Computed values

## Zr5Cu3 (P4/mmm), neutral O interstitial, 32-atom cell
DFT (r2SCAN) results
density of states within about 0.4 eV of the Fermi level: 0.802 states/eV per atom

## L12 NbRh3, Pd substitutional on Rh (PdRh), 16.7% Pd
vdW-DF-cx results
density of states within about 0.4 eV of the Fermi level: 0.654 states/eV per atom

## CaNiCN (#129), O substitutional on N (ON), 1 in 8
hybrid DFT (HSE06) results
density of states within about 0.4 eV of the Fermi level: 0.201 states/eV per atom

## SnGe2Si2C (#8)
DFT (r2SCAN) results
density of states within about 0.4 eV of the Fermi level: 0.147 states/eV per atom